First-principles data

[r²SCAN+SOC] ZrIn3Y3Se8 (space group #166) (remark: The undoped crystal's own electrons and holes change the coefficient by 10 μV/K or more up to 10¹⁸ per cm³ at 300 K, up to 10¹⁹ at 600 K and up to 10¹⁹ at 900 K, and the second set's often at heavier doping and lower temperature too. Those values hang on the gap, and on giving electrons and holes the same relaxation time. r2SCAN usually makes a gap too narrow. HSE06 gives these bands a gap of 0.48 eV): thermopower of the undoped material at 300 K assuming DOS-proportional scattering = 375 μV/K, thermopower of the undoped material at 600 K assuming DOS-proportional scattering = 219 μV/K, thermopower of the undoped material at 900 K assuming DOS-proportional scattering = 169 μV/K
[r2SCAN] MgBaPF (space group #129): average vibrational frequency of the barium atoms = 95 cm-1, average vibrational frequency of the magnesium atoms = 258 cm-1, average vibrational frequency of the phosphorus atoms = 231 cm-1, average vibrational frequency of the fluorine atoms = 226 cm-1
[r2SCAN] PrPS (space group Pnma), at 600 K: cubic-to-harmonic force ratio in percent at classical thermal displacements = 24, percent of heat-carrying phonon scattering due to four-phonon processes = 8, tunnelling contribution as a percentage of thermal conductivity = 8
[HSE06+SOC] NaAlP2O7 (sodium aluminium diphosphate) (space group #14), hole transport: 900 K Seebeck coefficient when doped to 1e+18 carriers per cubic centimeter = 770 μV/K, 900 K Seebeck coefficient when doped to 1e+19 carriers per cubic centimeter = 572 μV/K, 900 K Seebeck coefficient when doped to 1e+20 carriers per cubic centimeter = 373 μV/K, 900 K Seebeck coefficient when doped to 1e+21 carriers per cubic centimeter = 175 μV/K
[r²SCAN+rVV10] SiSe2 (silicon(IV) selenide) (space group #14), at T = 300 K: lattice thermal conductivity along the a axis within a single 100 nm grain = 0.51 W/m·K, grain-interior phonon thermal conductivity parallel to b at 100 nm grain size = 1.1 W/m·K, κ_L ∥ c (within one 100 nm grain) = 1.3 W/m·K
[HSE06+SOC] AgAlTeS (space group I212121), holes: maximum power factor per unit relaxation time (PF/τ) for Seebeck magnitudes ≥ 100 μV/K at 300 K = 19 ×10¹⁰ W/(m K² s)
[r2SCAN] NdHF10B2 (space group #11): dimensionless Fröhlich hole–phonon coupling constant = 17.5, ⟨ħω_LO⟩ = 51 meV
[r2SCAN] SnGa2MgN4 (space group #121), at T = 600 K: κ_L along a = 29 W/m·K, κ_L,b = 29 W/m·K, κ_L,c = 31 W/m·K
[HSE06] GaInS3 (space group #169): high-frequency relative permittivity = 5.22, index of refraction = 2.29, optical anisotropy Δn = 0.041, sub-bandgap reflectance = 0.153, optical polarizability = 16.7 Å³ per formula unit
[r2SCAN] CdRbPO4 (space group #11): mean onsite force constant of the rubidium atoms = 39 N/m, mean onsite force constant of the cadmium atoms = 135 N/m, mean onsite force constant of the phosphorus atoms = 960 N/m, mean onsite force constant of the oxygen atoms = 302 N/m
[HSE06+SOC] SnCdSbP (space group #24): undoped electrical conductivity over relaxation time along the c axis at 300 K = 0.0023 ×10¹⁸ per Ω m s, undoped electrical conductivity over relaxation time along the c axis at 600 K = 0.11 ×10¹⁸ per Ω m s, undoped electrical conductivity over relaxation time along the c axis at 900 K = 0.50 ×10¹⁸ per Ω m s
[r2SCAN] TiO2-II (space group Pbcn): temperature derivative of the valence band maximum energy at 300 K without thermal expansion = 0.29 meV/K, zero-point renormalization of the valence band maximum at fixed lattice parameters = 229 meV, VBM renormalization at 300 K without thermal expansion = 263 meV
[r2SCAN] LaHf2Ir2 (space group I4/mmm): square root of the mean-square Fermi velocity = 0.38 ×10⁶ m/s, electron–phonon coupling-weighted log-average phonon energy ħω_log = 9.1 meV, Allen–Dynes root-mean-square phonon frequency ω_2 = 12 meV, EPC constant λ × second moment of the phonon energy ⟨ω²⟩ = 69 meV², phonon energy at 50% of the integrated e-ph coupling strength λ = 9.3 meV, maximum phonon energy = 24 meV
[HSE06+SOC] Ga2SrB2O7 (space group #63), n-type conduction: 900 K Seebeck coefficient when doped to 1e+18 carriers per cubic centimeter = -528 μV/K, 900 K Seebeck coefficient when doped to 1e+19 carriers per cubic centimeter = -331 μV/K, 900 K Seebeck coefficient when doped to 1e+20 carriers per cubic centimeter = -150 μV/K
[HSE06+SOC] Sn2Li7 (space group #65), hole transport: 600 K Seebeck coefficient when doped to 1e+18 carriers per cubic centimeter = -11 μV/K, 600 K Seebeck coefficient when doped to 1e+19 carriers per cubic centimeter = -11 μV/K, 600 K Seebeck coefficient when doped to 1e+20 carriers per cubic centimeter = -11 μV/K, 600 K Seebeck coefficient when doped to 1e+21 carriers per cubic centimeter = -4 μV/K
[r2SCAN] Pd5Ba (space group #191): Ba root mean square displacement (1D RMSD) at 298 K = 0.105 Å, Pd root mean square displacement (1D RMSD) at 298 K = 0.095 Å